* Mo3Si on InGaP2(001): r2SCAN with HSE06 band edges (remark: this method failed a lab check: a barrier's change between two contacts on one III–V crystal; this method failed a lab check: a barrier's change between two nitrides or other such compounds on Si or Ge) electron barrier 0.775 eV, hole barrier 0.958 eV
* Mo (110) on BaWO<sub>4</sub> (001): r2SCAN+rVV10 with HSE06 band edges electron barrier 1.70 eV
* Im-3m Ta(100) on Pmn21 Cu2HgSiSe4(010): r2SCAN+rVV10 with HSE06 band edges (remark: this method failed a lab check: a barrier's change between two metals on one substrate) electron barrier 0.268 eV, hole barrier 0.772 eV
* Pm-3m LaMg(100) on I4/mmm Sr2TiO4(001): r2SCAN+rVV10 with HSE06 band edges (remark: this method failed a lab check: a barrier's change between two metals on one substrate) electron barrier -0.0759 eV, hole barrier 3.61 eV
* Fd-3m LuIr2(110) on R-3m CaCN2(01-12): r2SCAN+rVV10 with HSE06 band edges (remark: this method failed a lab check: a barrier's change between two metals on one substrate) electron barrier 2.44 eV, hole barrier 2.41 eV
* TiAl (101) on a MgBe<sub>2</sub>N<sub>2</sub> (0001) substrate, fit 3: r2SCAN+rVV10 with HSE06 band edges (remark: this method failed a lab check: a barrier's change between two metals on one substrate) electron barrier 3.03 eV, hole barrier 2.40 eV
* Re (10-11) on a RbLaO<sub>2</sub> (10-14) substrate, fit 2: r2SCAN+rVV10 with HSE06 band edges (remark: this method failed a lab check: a barrier's change between two metals on one substrate) electron barrier 1.34 eV, hole barrier 3.40 eV
* Im-3m Ta(110) on P-1 Ca2V2O7(001): r2SCAN+rVV10 with HSE06 band edges (remark: this method failed a lab check: a barrier's change between two metals on one substrate) electron barrier 0.660 eV, hole barrier 3.85 eV
* NiSi<sub>2</sub> (111) on a CaIr<sub>2</sub>P<sub>2</sub> (0001) substrate: r2SCAN+rVV10 with HSE06 band edges (remark: this method failed a lab check: a barrier's change between two metals on one substrate) electron barrier 0.312 eV, hole barrier 0.359 eV
* SrPd<sub>5</sub> (10-10) on a ZnAl<sub>2</sub>Se<sub>4</sub> (100) substrate: r2SCAN+rVV10 with HSE06 band edges (remark: this method failed a lab check: a barrier's change between two metals on one substrate) electron barrier 1.76 eV, hole barrier 1.47 eV
* Al (111) on a Ba<sub>3</sub>SiO<sub>5</sub> (001) substrate, fit 3: r2SCAN+rVV10 with HSE06 band edges (remark: this method failed a lab check: a barrier's change between two metals on one substrate) electron barrier 1.99 eV, hole barrier 2.95 eV
* LaRh<sub>2</sub> (100) on a Sr<sub>3</sub>BiN (100) substrate, fit 2: r2SCAN+rVV10 with HSE06 band edges (remark: this method failed a lab check: a barrier's change between two metals on one substrate) electron barrier 0.729 eV
* CoGa (110) on an Ag<sub>2</sub>O (110) substrate: r2SCAN+rVV10 with HSE06 band edges (remark: this method failed a lab check: a barrier's change between two metals on one substrate) electron barrier 0.477 eV, hole barrier 0.554 eV
* TiSi<sub>2</sub> (010) [Cmcm] on a hexagonal CdS (11-20) substrate: r2SCAN+rVV10 with HSE06 band edges (remark: this method failed a lab check: a barrier's change between two metals on one substrate) electron barrier 0.0469 eV, hole barrier 2.14 eV
* Ir (100) on a LiI (100) substrate: r2SCAN+rVV10 with HSE06 band edges (remark: this method failed a lab check: a barrier's change between two metals on one substrate) electron barrier 2.20 eV, hole barrier 2.77 eV
* Im-3m Ta(100) on Pna21 ZnSiN2(010): r2SCAN+rVV10 with HSE06 band edges (remark: this method failed a lab check: a barrier's change between two metals on one substrate) electron barrier 2.07 eV, hole barrier 2.81 eV
* Bi (0001) on NaTaO<sub>3</sub> (001): r2SCAN+rVV10 with HSE06 band edges electron barrier 0.221 eV
* Ni (111) on baddeleyite-type HfO<sub>2</sub> (111): r2SCAN+rVV10 with HSE06 band edges electron barrier 2.00 eV [expt.: Ni on HfO2: Schottky barrier for electrons = 3.4 eV (ALD film on (100) Si, internal photoemission)]
* MoSi<sub>2</sub>–BP (001) interface: r2SCAN with HSE06 band edges (remark: this method failed a lab check: a barrier's change between two contacts on one III–V crystal; this method failed a lab check: a barrier's change between two nitrides or other such compounds on Si or Ge) electron barrier 1.53 eV, hole barrier 0.417 eV
* Cr<sub>2</sub>AlC (0001) on an YOF (0001) substrate: r2SCAN+rVV10 with HSE06 band edges (remark: this method failed a lab check: a barrier's change between two metals on one substrate) electron barrier 2.17 eV, hole barrier 4.49 eV
* Fm-3m Al(110) on Pnma GeSe(001), fit 3: r2SCAN+rVV10 with HSE06 band edges (remark: this method failed a lab check: a barrier's change between two metals on one substrate) electron barrier 0.877 eV, hole barrier 0.455 eV
* Pt (111) on Y<sub>2</sub>SiO<sub>5</sub> (001): r2SCAN+rVV10 with HSE06 band edges electron barrier 4.09 eV
* CuZn (110) on anatase-type TiO<sub>2</sub> (001): r2SCAN+rVV10 with HSE06 band edges electron barrier 0.136 eV
* Ir(111) on CaF2(111) (fluorite structure): r2SCAN+rVV10 with HSE06 band edges electron barrier 4.47 eV
* PrHg (110) on a BaF<sub>2</sub> (111) substrate: r2SCAN+rVV10 with HSE06 band edges (remark: this method failed a lab check: a barrier's change between two metals on one substrate; 4f levels left out) electron barrier 2.34 eV, hole barrier 6.49 eV
* TiN (100) on a Cu<sub>2</sub>ZnSiS<sub>4</sub> (010) substrate: r2SCAN+rVV10 with HSE06 band edges (remark: this method failed a lab check: a barrier's change between two metals on one substrate) electron barrier 0.503 eV, hole barrier 2.20 eV
* Im-3m Na(110) on F-43m ZnTe(110): r2SCAN+rVV10 with HSE06 band edges (remark: this method failed a lab check: a barrier's change between two metals on one substrate) electron barrier 1.31 eV, hole barrier 0.724 eV
* TaP (001) on a SnSe (010) [Cmcm] substrate: r2SCAN+rVV10 with HSE06 band edges (remark: this method failed a lab check: a barrier's change between two metals on one substrate) electron barrier -0.363 eV, hole barrier 0.852 eV
* Cr<sub>2</sub>AlC (0001) on a rhombohedral GeTe (11-20) substrate, fit 2: r2SCAN+rVV10 with HSE06 band edges (remark: this method failed a lab check: a barrier's change between two metals on one substrate) electron barrier 0.187 eV
* Er<sub>3</sub>Si<sub>5</sub>–GaAs (001) interface: r2SCAN with HSE06 band edges (remark: this method failed a lab check: a barrier's change between two contacts on one III–V crystal; this method failed a lab check: a barrier's change between two nitrides or other such compounds on Si or Ge; 4f levels left out) electron barrier 0.287 eV, hole barrier 0.939 eV
* MoN (10-10) on an InGaP<sub>2</sub> (001) [zincblende (100)] substrate: r2SCAN+rVV10 with HSE06 band edges (remark: this method failed a lab check: a barrier's change between two metals on one substrate) electron barrier 1.11 eV, hole barrier 0.668 eV
* NiMnSb (110) on a XeIF<sub>7</sub> (112) substrate: r2SCAN+rVV10 with HSE06 band edges (remark: this method failed a lab check: a barrier's change between two metals on one substrate) electron barrier 1.78 eV, hole barrier 2.92 eV